Within DD-RSH-CAM, a Co interstitial defect in Al7 N8 Sc1 in Cm (an ordered alloy) (remark: a lower state may be missing; less sure for a partly filled d or f shell; a charge may not be stable; this method missed its lab check) is found to have a trap level E_t − E_v (+3/+2) of 0.06 eV and a trap depth E_c − E_t (+3/+2) of 5.96 eV.
Within HSE06-D3//r2SCAN+rVV10, the BCl₃/α-Al₂O₃(0001) adsorption system, fluorinated surface with 15.3 bridging fluorine atoms/nm² (coverage 0.73 per nm², intact) (remark: not checked against measurements) is found to have an adsorption energy E_ads (negative = exothermic) of -0.39 eV.